DFT results

According to r2SCAN, CaSnO3 (space group Cmcm) has a hole effective mass along the c axis of 1.9 m_e, a m_h* along a of 5.2 m_e and a hole effective mass along the b axis of 6.7 m_e.
At the r2SCAN level, triclinic Al₂ZnSeS₃ (space group P1, no. 1) shows a hole effective mass along a direction 8° from [110] of 0.67 m_e, a valence-band hole effective mass at an angle of 17° to the reciprocal axis c* of 2.2 m_e and a hole effective mass along a direction 15° from [11̄0] of 8.7 m_e.
According to r2SCAN, monoclinic Na₂Y₂O₇B₂ (space group P2₁/c, no. 14) has an effective hole mass along a direction tilted 12° from the c axis of 4.5 m_e, a hole effective mass along the b axis of 11 m_e and a hole mass 12° off the bc-plane normal of 12 m_e.
According to r2SCAN+rVV10, monoclinic Sc₂OBr₂ (space group C2/m, no. 12) has a hole effective mass perpendicular to the ab plane of 1.6 m_e, a hole effective mass along the b axis of 1.8 m_e and a m_h* along a of 11 m_e.